Simulation summary

Si vacancy on the Ru/Si-terminated (211) surface of CsCl-type RuSi, ideal bulk-truncated surface by RPBE (remark: the same calculation in r2SCAN missed its lab check on pure metals' adatoms; this ideal face wouldn't be stable in equilibrium) => diffusion barrier Em along [01-1] 1.17 eV, ΔEf + ΔEm for diffusive transport along [01-1], stoichiometric crystal at 300 °C 2.95 eV, hopping barrier across [01-1] 2.06 eV, ΔEf + ΔEm for diffusive transport perpendicular to [01-1], stoichiometric crystal at 300 °C 3.84 eV
diffusion of the pair of substitutional As and a vacancy on Si sites in bulk diamond-cubic Si, net charge 0 e by r2SCAN (remark: not checked against measurements) => Em 1.14 eV
isolated Rh adatom on an (100)-oriented fcc Rh surface, larger supercell (175 sites), unreconstructed surface by r2SCAN (remark: this method missed its lab check; may include the magnetism of the slab's underside; uses lower magnetic states in which it wasn't relaxed) => migration energy 0.93 eV
tungsten carbide WC [P-6m2], vacancy-mediated migration of Ru, on the W sublattice, in a pair with one W vacancy by RPBE on r2SCAN geometries (remark: not checked against measurements; activation energies built on it missed their lab check) => migration barrier within the (001) plane 4.01 eV, upper bound on the migration barrier for three-dimensional diffusion 4.09 eV, peak energy of the highest impurity–vacancy exchange step, measured from the most strongly bound impurity–vacancy pair 4.01 eV
Ru [P63/mmc], Na migration by the vacancy mechanism, on Ru's site, paired with a vacancy of Ru by optB86b-vdW on r2SCAN geometries (remark: not checked against measurements) => migration barrier in all three dimensions 2.18 eV, peak energy of the highest impurity–vacancy exchange step, measured from the most strongly bound impurity–vacancy pair 0.42 eV, solute–vacancy binding enthalpy at 0 K (positive when the pair is bound) 0.49 eV
yttrium silicide YSi [Cmcm], Y_i defect by RPBE (remark: the same calculation in r2SCAN missed its lab check on diffusion in compounds) => activation energy for migration along [100] 0.62 eV, activation energy for diffusion along a (formation + migration), stoichiometric crystal at 300 °C 7.04 eV, migration energy Em (∥ b) 1.25 eV, total diffusion barrier along the b axis including defect formation, at stoichiometry and 300 °C 7.68 eV, activation energy for migration along [001] 1.11 eV, Ea of diffusion along [001], formation energy included, stoichiometric material at 300 °C 7.53 eV
tantalum nitride Ta4N5 [I4/m], Cu interstitial migration by optB86b-vdW on r2SCAN geometries (remark: not checked against measurements; a lower path may be missing) => diffusion barrier along [001] 4.44 eV, upper bound on the migration barrier for three-dimensional diffusion 4.87 eV, transition-state solution energy of Cu, highest saddle, vs. elemental bulk Cu 6.84 eV
cubic BAs, Li interstitial migration, path: the lowest for long-range travel, charge +1 by HSE06 (remark: not checked against measurements) => migration energy 1.42 eV, ΔVm (> 0 if the migration barrier rises under compression) 2.7 Å3, dE_m/dε for in-plane biaxial strain, (001) plane (ε > 0 in tension) -37 meV/%, minimum strain derivative of the migration barrier over orientations, uniaxial stress along [110] (tensile strain positive) -42 meV/%, max. dE_m/dε over orientations (uniaxial stress ∥ [110], tensile ε > 0) 5 meV/%